Calculations on intermetallic V12Ir3Rh [Fm-3] with mBEEF (remark: doubtful: it includes the strain energy of another functional's geometry) yield an alloy formation enthalpy from the Pm-3n parent compounds V3Ir and V3Rh of -0.105 meV per atom.